Simulation summary

formula & space group & theory & calculated bandgap [eV] & expt. \\
\hline
Mn2FeZn & P4/mmm & r2SCAN & 0.00 & - \\
2H-silicon carbide & P63mc & HSE06 & 3.15 & band gap = 3.33 eV (2H, indirect, exciton gap) \\
chalcopyrite magnesium germanium phosphide & - & HSE06 & 2.11 & MgGeP2 (sphalerite, F-43m): band gap = 2.0 eV \\
triclinic InGaTiO5 & P-1 & r2SCAN+U & 3.69 & - \\
hexagonal Gd5Si3B & P63/mcm & r2SCAN & 0.00 & - \\
triclinic HgC4F6 & P-1 & G0W0 with spin-orbit coupling & 6.94 & - \\
orthorhombic CaMnTiN3 & Imm2 & r2SCAN & 0.92 & - \\
triclinic CaTiP2O6 & P-1 & r2SCAN+U & 1.70 & - \\
tetragonal ScRuN & P42/mmc & r2SCAN & 0.00 & - \\
cubic B2S3 (boron sulfide) & I213 & GW (G0W0@HSE06) & 3.09 & B2S3 (phase not stated): band gap = 3.7 eV \\
rhombohedral NiMnN2 & R-3m & r2SCAN & 0.00 & - \\
orthorhombic FeScO3 & Pnma & HSE06 & 3.56 & - \\
monoclinic (H3O)Fe2O(AsF6)3F2 & C2/m & r2SCAN+U+rVV10 & 3.18 & - \\
rhombohedral InCrO3 & R3c & HSE06 & 3.55 & - \\
monoclinic Zr2Cr3Bi & P21/m & r2SCAN & 0.00 & - \\
t-hafnia & - & HSE06 & 6.37 & HfO2 (phase not stated): band gap = 5.8 eV \\
orthorhombic BaZnPtTe3 & Cmc21 & r2SCAN & 0.85 & - \\
V3O4 & C2/c & r2SCAN+U & 0.38 & - \\
monoclinic BeInAl2SiN5 & P21 & HSE06 & 4.60 & - \\
rhombohedral CaAs2O6 & R3 & r2SCAN & 3.17 & - \\
orthorhombic Ga5P3Se2S & Pmm2 & HSE06 & 2.35 & - \\
monoclinic CaMn2GeN4 & Pc & r2SCAN & 0.46 & - \\
Be2AlO2N & P-3m1 & HSE06 & 6.40 & - \\
orthorhombic Ni5ZrO4(BO3)2 & Pmc21 & HSE06 & 3.11 & - \\
monoclinic Ag3(HSeO4)(SeO4) & Cc & HSE06 & 2.72 & - \\
tetragonal BaLaTc2O5N & P4/mmm & HSE06 & 2.10 & - \\
rhombohedral Ba2Ni2O5 & R-3m & HSE06 & 3.12 & - \\
monoclinic Sr3BiO5 & P21/m & r2SCAN & 1.99 & - \\
tetragonal CrTeAt & I41md & HSE06 & 0.49 & - \\
trigonal B6OS6 & P-3m1 & r2SCAN+rVV10 & 2.64 & - \\
monoclinic Li3Nb3Mo4B20 & P2/m & HSE06 & 0.00 & - \\
rhombohedral SrSc2IrO6 & R3 & r2SCAN & 0.00 & - \\